With DD-PBE0 on HSE06 geometries, we obtain for a Cr dopant on a Si site in quartz (silica) [P3_221, No. 154] (charge 0, spin 1, about C2 symmetry, nucleus: Cr with 4 O at 1.74 Å, part of the defect and with the most spin) (remark: transition-metal guests' couplings missed their lab check; the orbital term is left out, and may be large) a b(⁵³Cr) (hyperfine convention A∥ = a_iso + 2b) of -0.34 MHz.

With r2SCAN on HSE06 geometries, we obtain for a Cr dopant on a Hf site in monoclinic hafnium oxide [P2_1/c, No. 14] (charge +2, spin 1, about C1 symmetry, nucleus: Cr with 6 O at 1.65 to 2.18 Å, part of the defect and with the most spin) (remark: transition-metal guests' couplings missed their lab check; a lower, rearranged state exists; the orbital term is left out, and may be large; in a test radical the isotropic part was over 25% off the all-electron value) a b(⁵³Cr) (hyperfine convention A∥ = a_iso + 2b) of 12.5 MHz.